1. non-crystalline Ga-Zn oxide of metal composition Ga:Zn = 1:1, Ga atom (neighbours O at 1.83, 1.87, 1.88 and 2.03 Å; nearest metal Zn at 2.89 Å; 2.4 Å from the defect) at interstitial H (charge +1; as a hydroxyl; nearest metals Ga at 2.4 Å, Ga at 2.4 Å, Zn at 2.5 Å, Zn at 2.6 Å and Zn at 2.9 Å): HSE06 ΔSCF on r2SCAN geometries (remark: not checked against measurements; a learned potential made the glass; without the cell's charged background, about 0.2 eV higher per unit of positive charge) core-electron binding energy shift ΔCEBE of Ga 2p from the Ga mean in the defect-free film 0.66 eV
2. coherent epitaxial film of Al$_{0.25}$Ga$_{0.75}$N on the (0001) surface of GaN, Ga atom (bonded to 3 N at 1.94 Å; 2.0 Å from the defect's centre; 3.5 Å into the Al0.25Ga0.75N from the interface at the N face (000-1) of GaN) at an N vacancy (charge +1; 4.1 Å into the Al0.25Ga0.75N from the interface at the N face (000-1) of GaN) in a stack: r2SCAN ΔSCF on HSE06 geometries (remark: atoms' shifts narrowly missed their lab check; one small model of the interface; the alloy is an ordered stand-in; includes this model's interface dipole) Ga 2p core-level shift relative to the mean binding energy inside defect-free GaN 0.57 eV
3. non-crystalline In-Ga oxide of metal composition In:Ga = 3:1, Ga atom (neighbours O at 1.82, 1.85 and 1.86 Å; H at 1.56 Å; nearest metal Ga at 3.01 Å; 1.56 Å from the defect) at an O vacancy holding two H (charge +2; as one H on metal and a hydroxyl; the missing O was bonded to 2 In and 2 Ga; nearest metals Ga at 1.8 Å, In at 2.4 Å, Ga at 2.4 Å, In at 2.4 Å and Ga at 3.4 Å): r2SCAN ΔSCF (remark: not checked against measurements; a learned potential made the glass; without the cell's charged background, about 0.2 eV higher per unit of positive charge) core-electron binding energy shift ΔCEBE of Ga 2p from the Ga mean in the defect-free film -0.18 eV
4. non-crystalline Ga-Zn oxide of metal composition Ga:Zn = 2:1, Ga atom (neighbours O at 1.87, 1.92, 1.93, 1.95 and 1.95 Å; nearest metal Ga at 2.89 Å), defect-free, melt-quenched sample 5: r2SCAN ΔSCF (remark: not checked against measurements; a learned potential made the glass) core-electron binding energy shift ΔCEBE of Ga 2p from the Ga mean in the defect-free film -0.28 eV
5. non-crystalline In-Ga oxide of metal composition In:Ga = 2:1, Ga atom (neighbours O at 1.87, 1.89, 1.95 and 1.98 Å; H at 1.93 Å; nearest metal In at 3.03 Å; 1.93 Å from the defect) at an O vacancy with one H 2.6 Å away (charge -1; as H on metal; the missing O was bonded to 3 In and 1 Ga; the metals nearest to the vacant site are In at 1.7 Å, Ga at 2.2 Å, In at 2.2 Å, Ga at 2.5 Å and Ga at 3.5 Å): HSE06 ΔSCF on r2SCAN geometries (remark: not checked against measurements; a learned potential made the glass; metals trap two of the electrons, and in HSE06 such forms are almost never as stable as charge +1; without the cell's charged background, about 0.2 eV higher per unit of positive charge) core-electron binding energy shift ΔCEBE of Ga 2p from the Ga mean in the defect-free film 0.20 eV
6. In-Ga-Zn oxide (amorphous, 1:4:1 metal atomic ratio), Ga atom (with a share of the trapped electrons; neighbours O at 1.89, 1.94 and 1.95 Å; nearest metal Ga at 2.60 Å; 2.54 Å from the defect) at interstitial H (charge -1; as a hydroxyl; nearest metals Ga at 2.4 Å, Ga at 2.4 Å, Ga at 2.5 Å, In at 2.6 Å and Ga at 2.8 Å): HSE06 ΔSCF on r2SCAN geometries (remark: not checked against measurements; a learned potential made the glass; metals trap two of the electrons, and in HSE06 such forms are almost never as stable as charge +1; includes a lasting rearrangement of the glass; without the cell's charged background, about 0.2 eV higher per unit of positive charge) core-electron binding energy shift ΔCEBE of Ga 2p from the Ga mean in the defect-free film -0.22 eV
7. zinc-blende GaAs (F-43m), Ga on As's site next to S on As's site, charge -1, atom: Ga with 4 Ga at 2.35 to 2.37 Å, part of the defect: HSE06 ΔSCF on r2SCAN geometries (remark: such values missed their lab check, which had only other elements; one k-point can split like atoms by about 0.3 eV) Ga 2p BE shift vs. pristine crystal -2.03 eV
8. amorphous InGaZnO$_{4}$ generated with a cooling rate of 3 K/ps, nearest metal to an H on metal at an O vacancy holding one H (charge -1; with two electrons trapped on metals): LAK ΔSCF on r2SCAN geometries (remark: not checked against measurements; a learned potential made the glass; without the cell's charged background, about 0.2 eV higher per unit of positive charge; most sites may ionize in a larger cell; some sites include a lasting rearrangement of the glass; most sites are probably less stable than at charge +1) site-averaged Ga 2p CLS (7 Ga sites, site BE minus mean Ga BE in the defect-free film) -0.20 eV, Ga 2p CLS (min. of 7 Ga sites, site BE minus average Ga BE in the defect-free film) -0.64 eV, Ga 2p core-level binding energy shift relative to the Ga average in the defect-free film (maximum over 7 sites where the atom is Ga) 0.14 eV